First-principles data

Task: estimate the GGA-PBEsol result for an Al3PAs2(100) slab (space group No. 119) (6.0 Å film).
Answer: calculated minimum direct band gap 0.502 eV

Task: estimate the SevenNet-l3i5 (machine-learned potential) result for Nb2LaO6 (space group No. 12).
Answer: formation energy from the elements -2.84 eV per atom

Task: estimate the HSE06 result for neutral Bi_i in Bi2PbS4 (space group No. 166) (28-atom cell, from the pure elements) (remark: doubtful: it includes the strain energy of another functional's geometry).
Answer: defect formation enthalpy ΔHf 2.70 eV

Q: What does v2-sregTM give for Zn8Mg3Ca (space group No. 8)?
A: The electronic density of states near the Fermi level (within about 0.4 eV) is 0.304 states/eV per atom.

Q: What does r²SCAN give for a (110) film of GaCuLaCa (about 10 Å thick, with Ba for the outermost Ca)?
A: The electronic density of states near the Fermi level (within about 0.2 eV) is 0.577 states/eV per atom.

Task: estimate the GGA-PBEsol result for Sc3Ru4In (space group C2/m).
Answer: V/N 16.0 Å3/atom

Q: What does r²SCAN give for Ni2Co6PtIr (space group No. 6)?
A: The compression modulus is 229 GPa.

Q: What does HSE06 give for Sn_Ta in Al4Ni2NbTa (space group No. 8) (1 in 4)?
A: The substitution energy E_sub is 0.24 eV.

Task: estimate the LDA result for a (100) film of Zn4Pt2Ba (about 8 Å thick (on the ordered crystal's own axes), with Mg for the outermost Zn).
Answer: WF 3.03 eV

Task: estimate the HSE06 result for Si_W in WSrO4 (space group No. 15) (1 in 4).
Answer: calculated largest Eg near the Fermi energy 3.684 eV, calculated occupied-unoccupied gap 2.055 eV, net magnetic moment of the simulation cell (spin only) 2 Bohr magnetons and maximum atom-resolved spin moment 0.614 Bohr magnetons

Task: estimate the r2SCAN+D3(BJ)-ATM result for O_N (4-fold site) in beta-NaN3 (1 in 39) (remark: doubtful: the run may have ended in a false, metastable or unconverged electronic or spin state).
Answer: calculated occupied-unoccupied gap 0.000 eV

Q: What does HSE06 give for Nb_U in U3As4 (space group No. 220) (1 in 12) (remark: doubtful: it includes the strain energy of another functional's geometry)?
A: The substitution energy E_sub is 0.90 eV.

Q: What does revTPSS give for Ga6Nb12BC5 (space group No. 162) (remark: doubtful: it includes the strain energy of another functional's geometry)?
A: The formation energy from the elements is -0.65 eV per atom.

Task: estimate the HSE06+D3 result for neutral In_Al (site 3 of 3) in Al3Ga4InSe8 (space group No. 156) (64-atom cell).
Answer: calculated largest Eg near the Fermi energy 1.956 eV and calculated occupied-unoccupied gap 1.956 eV

Q: What does N12 give for Hf_W in Pt2CoW (space group No. 139) (1 in 9) (remark: doubtful: it includes the strain energy of another functional's geometry)?
A: The substitution energy E_sub is -2.63 eV.

Task: estimate the SevenNet-0 (machine-learned potential) result for Al4BaSeS6 (space group No. 6) (close pair).
Answer: E(pair) − E(isolated defects) 0.000 eV

Task: estimate the GGA-PBEsol result for In6MnZr3 (space group No. 6).
Answer: V/N 20.8 Å3/atom

Q: What does HSE06 give for the (100) surface of MoPd2 (space group Cmcm) (8.2 Å film)?
A: The calculated E_gap is 0.00 eV.

Q: What does r²SCAN give for the (11-20) surface of La4InGa3 (space group R-3m) (13.3 Å film) (remark: doubtful: the cell's symmetry or starting geometry may have kept it from a lower structure)?
A: The surface energy σ is 0.92 J/m^2.

Task: estimate the r2SCAN+rVV10 result for a Co2BaF6(11-20) slab (space group No. 162) (5.3 Å film) (remark: doubtful: it includes the strain energy of another functional's geometry).
Answer: surface energy σ 0.57 J/m^2

Q: What does HSE06 give for a CuCaO2(001) slab (space group No. 63) (7.7 Å film)?
A: The calculated E_gap is 1.09 eV.
Experiment gives bulk CuCaO2 (P4/mmm) a band gap of 1.5 eV.

Q: What does r2SCAN+D3(BJ) give for neutral V_Hf in In2Hf6N (space group No. 225) (36-atom cell)?
A: The electronic density of states near the Fermi level (within about 0.4 eV) is 0.744 states/eV per atom.

Task: estimate the GGA-PBEsol result for neutral Na_K in NbSmNaKO5 (space group No. 129) (36-atom cell, from the pure elements).
Answer: defect formation enthalpy ΔHf 0.44 eV

Task: estimate the r2SCAN+D3(BJ) result for neutral Se_i in Sn2Ti2SSe7 (space group No. 156) (36-atom cell) (remark: doubtful: the cells may differ in a second way, such as a distortion that only some of them made, so their differences needn't come from the stated change).
Answer: max. displacement of host atoms 2.174 Å

Task: estimate the optB88-vdW result for neutral Ga_Zn in GaZnCa6 (space group No. 139) (32-atom cell, from the pure elements).
Answer: defect formation enthalpy ΔHf -0.31 eV

Q: What does BEEF-vdW give for a Ni3Pt2Co2(100) slab (space group No. 12) (12.0 Å film)?
A: The net magnetization is 0.93 μB/atom.

Q: What does rMS-RPBEl give for the (010) surface of NpPt (space group Cmcm) (20.6 Å film)?
A: The WF is 2.82 eV.

Task: estimate the HSE06 result for an AuSrP(110) slab (space group No. 198) (9.3 Å film).
Answer: IP 2.80 eV

Q: What does r2SCAN+rVV10 give for an Al2GeSe(110) slab (space group No. 122) (10.1 Å film) (remark: doubtful: it includes the strain energy of another functional's geometry)?
A: The surface energy σ is 0.85 J/m^2.

Task: estimate the HSE06 result for a (100) film of AlPtCa (about 7 Å thick, with Si for the outermost Al).
Answer: WF 4.10 eV

Q: What does LDA give for Pt2Ag (space group P2/m)?
A: The calculated E_gap is 0.00 eV.

Task: estimate the rVV10 result for the (11-20) surface of Ag2Cu4Al (space group R3m) (6.8 Å film) (remark: doubtful: it includes the strain energy of another functional's geometry).
Answer: surface energy σ 1.17 J/m^2